With DFT-r2SCAN, we obtain for Pb8Sn2SeS5Te4 [#38] an energy of formation of -0.49 eV per atom.
With DFT-r2SCAN, we obtain for Ti8C2N [#12] an energy of formation of -0.75 eV per atom.
With DFT-PBEsol, we obtain for MnPdS2 [#166] (remark: doubtful: it relaxed to a cell whose proportions differ from the given one's by over 8%) an energy of formation of -0.50 eV per atom.
With rMS-RPBEl, we obtain for YZrP2 [R-3m] (remark: doubtful: it includes the strain energy of another functional's geometry) an energy of formation of -1.54 eV per atom.
With SevenNet-0 (machine-learned potential), we obtain for AgAlTe2 [Pmn21] an energy of formation of -0.31 eV per atom.
Calculations on GeSeO [P31] with DFT-HSE06 yield an energy of formation of -0.89 eV per atom.
With DFT-r2SCAN, we obtain for Sc2CuAg3Al6 [#187] an energy of formation of -0.26 eV per atom.
Calculations on Cs2AuH5 [I4mm] with SevenNet-l3i5 (machine-learned potential) yield an energy of formation of -0.10 eV per atom.
Calculations on La3YBi4 [#65] with PET-OMat-S (machine-learned potential) yield an energy of formation of -0.99 eV per atom.
Calculations on In3Al3P2As4 [C222] with DFT-HSE06 (remark: doubtful: it includes the strain energy of another functional's geometry) yield an energy of formation of -0.50 eV per atom.
Calculations on V2RhC [#160] with DFT-r2SCAN yield an energy of formation of -0.56 eV per atom.
With DFT-r2SCAN, we obtain for Ba3CuIn [#12] an energy of formation of -0.20 eV per atom.